{"formula": "SiMe3(NMe2) adsorbed on bare monoclinic ZrO2(-111)", "case": "non-dissociative adsorption, θ = 0.75 nm⁻²", "xc": "r2SCAN+rVV10", "minimum N-Zr distance between adsorbate N and surface Zr [Å]": 2.56, "largest change in d(Si–N) from the free to the adsorbed molecule [Å]": 0.075, "largest change in d(C–N) from the free to the adsorbed molecule [Å]": 0.037, "largest change in d(Si–C) from the free to the adsorbed molecule [Å]": -0.010}